DFT results

Ba<sub>2</sub>Cu(PO<sub>4</sub>)<sub>2</sub>(20-1) surface (C2/m), top layer Ba, then O; DFT-r2SCAN; outward relaxation of surface Ba atoms relative to the slab center -0.29 Å
α-cobalt metal(10-11) surface (P6<sub>3</sub>/mmc), top layer Co, then Co; DFT-r2SCAN; outward relaxation of surface Co atoms relative to the slab center -0.03 Å
Rb<sub>2</sub>Mn<sub>3</sub>O<sub>4</sub>(010) surface (C2/c), top layer 2 Rb (out of Rb<sub>2</sub>Mn<sub>2</sub>O<sub>2</sub>), then 2 O, Mn<sub>2</sub>O<sub>2</sub> (out of Rb<sub>2</sub>Mn<sub>2</sub>O<sub>2</sub>) and Mn; r2SCAN+U (remark: The ionisation energy lies outside the usual range, so it may be wrong); outward relaxation of surface Rb atoms relative to the slab center -0.05 Å
HgSnS(100) surface (P2<sub>1</sub>/m), top layer Hg, then Sn; r2SCAN+rVV10; outward relaxation of surface Hg atoms relative to the slab center -0.07 Å
yttrium oxysulphate(001) surface (C2/c), top layer Y, then O; DFT-r2SCAN; outward relaxation of surface Y atoms relative to the slab center -0.30 Å
SrNi<sub>3</sub>Ge<sub>2</sub>(0001) surface (P6<sub>3</sub>/mmc), top layer half a layer of Sr, then Ge; DFT-r2SCAN; outward relaxation of surface Sr atoms relative to the slab center -0.25 Å
LiNiH3 (Pm-3m), (111) surface, ending in half a plane of Ni over LiH3; DFT-r2SCAN; outward relaxation of surface Ni atoms relative to the slab center -0.98 Å
LiSrSb(100) surface (Pnma), top layer half a layer of Sr, then Li, Sb, Sb, Li, 2 Sr and Li; r2SCAN+rVV10 (remark: The ionisation energy lies outside the usual range, so it may be wrong); outward relaxation of surface Sr atoms relative to the slab center -0.30 Å
LiSr<sub>2</sub>ReN<sub>4</sub>(10-2) surface (P2<sub>1</sub>/m), top layer SrN (out of Sr<sub>2</sub>N), then Sr (out of Sr<sub>2</sub>N) and N; DFT-r2SCAN; outward relaxation of surface N atoms relative to the slab center -0.11 Å; outward relaxation of surface Sr atoms relative to the slab center -0.21 Å
LaMg<sub>2</sub>ZnP<sub>3</sub>(10-12) surface (P6<sub>3</sub>/mmc), top layer half a layer of P, then Mg; DFT-r2SCAN; outward relaxation of surface P atoms relative to the slab center -0.31 Å
BaVO<sub>2</sub>(SeO<sub>3</sub>)F(100) surface (Pbca), top layer O, then V; DFT-r2SCAN; outward relaxation of surface O atoms relative to the slab center 0.03 Å
γ′-tetranickel nitride(111) surface, top layer half a layer of N, then 4 Ni; DFT-r2SCAN; outward relaxation of surface N atoms relative to the slab center -0.33 Å
farringtonite-type MgCo<sub>2</sub>(PO<sub>4</sub>)<sub>2</sub>(001) surface, top layer half a layer of Mg, then O; r2SCAN+U; outward relaxation of surface Mg atoms relative to the slab center -1.25 Å
Sr-åkermanite (distrontium magnesium disilicate) (P-42<sub>1</sub>m), (001) slab, top layer 2 Sr, then 2 O; DFT-r2SCAN; outward relaxation of surface Sr atoms relative to the slab center -0.43 Å
lanthanum cobalt oxide(100) surface (Pnma), top layer O, then LaCoO; DFT-r2SCAN; outward relaxation of surface O atoms relative to the slab center -0.23 Å
sodium aluminium hydride(101) surface (I4<sub>1</sub>/a), top layer Na, then H; DFT-r2SCAN; outward relaxation of surface Na atoms relative to the slab center -0.32 Å
In2SnSe (I-42d), (001) surface, ending in half a plane of In over SnSe; r2SCAN+rVV10; outward relaxation of surface In atoms relative to the slab center -1.49 Å
DyCr2Si2 (I4/mmm), (101) surface, ending in half a plane of Dy over Cr; DFT-r2SCAN; outward relaxation of surface Dy atoms relative to the slab center -0.30 Å
alpha-selenium(IV) oxide(110) surface, top layer half a layer of O, then half a layer of Se, half a layer of O, half a layer of Se, 2 O, half a layer of O and Se; r2SCAN+rVV10; outward relaxation of surface O atoms relative to the slab center 0.10 Å
La<sub>2</sub>RhCuZn<sub>4</sub>(010) surface (Amm2), top layer La<sub>2</sub>RhCuZn<sub>4</sub>, then La<sub>2</sub>RhCuZn<sub>4</sub>; DFT-r2SCAN; outward relaxation of surface Zn atoms relative to the slab center -0.13 Å; outward relaxation of surface Cu atoms relative to the slab center -0.03 Å; outward relaxation of surface La atoms relative to the slab center -0.03 Å; outward relaxation of surface Rh atoms relative to the slab center -0.12 Å
Fe<sub>5</sub>Si<sub>3</sub>(10-10) surface (P6<sub>3</sub>/mcm), top layer Si, then Fe; DFT-r2SCAN; outward relaxation of surface Si atoms relative to the slab center 0.13 Å
La<sub>4</sub>As<sub>2</sub>O<sub>3</sub>S<sub>6</sub>(100) surface (Iba2), top layer AsS, then S, S and La; DFT-r2SCAN; outward relaxation of surface S atoms relative to the slab center -0.19 Å; outward relaxation of surface As atoms relative to the slab center -0.39 Å
Ca<sub>2</sub>HfS<sub>4</sub>(201) surface (Cmmm), top layer S, then Ca<sub>2</sub>HfS<sub>2</sub>; DFT-r2SCAN; outward relaxation of surface S atoms relative to the slab center -0.07 Å
La<sub>2</sub>TeF<sub>4</sub>(10-11) surface (R-3m), top layer F, then La; DFT-r2SCAN; outward relaxation of surface F atoms relative to the slab center -0.11 Å
rosiaite-type calcium metaantimonate(0001) surface, top layer half a layer of Ca, then 3 O; DFT-r2SCAN; outward relaxation of surface Ca atoms relative to the slab center -0.51 Å
ZnMn3O7 (R-3), (10-14) surface, ending in O over O and Mn; r2SCAN+U; outward relaxation of surface O atoms relative to the slab center -0.06 Å
LaNi(010) surface (Cmcm), top layer La, then Ni; DFT-r2SCAN; outward relaxation of surface La atoms relative to the slab center 0.06 Å
lithium rhodanide(100) surface (Pnma), top layer S, then C; DFT-r2SCAN; outward relaxation of surface S atoms relative to the slab center 0.07 Å
La<sub>2</sub>Zn<sub>2</sub>O<sub>5</sub>(001) surface (Pnma), top layer 2 O, then O; DFT-r2SCAN; outward relaxation of surface O atoms relative to the slab center -0.20 Å
gadolinium orthoniobate(101) surface (I4<sub>1</sub>/a), top layer GdO, then O; DFT-r2SCAN; outward relaxation of surface Gd atoms relative to the slab center -0.27 Å; outward relaxation of surface O atoms relative to the slab center 0.10 Å
copper(II) tantalate(110) surface (P4<sub>2</sub>/mnm), top layer 3 O, then Cu<sub>2</sub>Ta<sub>4</sub>O<sub>6</sub>; DFT-r2SCAN; outward relaxation of surface O atoms relative to the slab center -0.04 Å
potassium hexabromoselenate(IV) (P4/mnc), (201) slab, top layer half a layer of Br, then half a layer of Br, half a layer of K<sub>2</sub>Br<sub>2</sub>, half a layer of Br, Se, half a layer of Br and K<sub>2</sub>Br<sub>2</sub>; r2SCAN+rVV10; outward relaxation of surface Br atoms relative to the slab center -0.10 Å